First-principles data

compound	case	theory	spin polarization near the Fermi level [%]	maximum local spin moment [μB]
Cr23C6-type Fe₂₃B₆	C at the B position, 1 of 6 replaced	GGA-PBEsol	-5.05	2.492